When a Zn atom (bonded to 5 O; 2.81 Å from the defect) at interstitial H (charge +1; as a hydroxyl; nearest metals Zn at 2.4 Å, Zn at 2.5 Å, Ga at 2.6 Å, In at 2.8 Å and Zn at 2.8 Å) in amorphous phase of InGaZnO4 (270 K/ps quench) is calculated with HSE06 on r²SCAN geometries (remark: such values missed their lab check; a learned potential made the glass; includes a lasting rearrangement of the glass), the electric quadrupole interaction constant C_Q(⁶⁷Zn) is 13.7 MHz.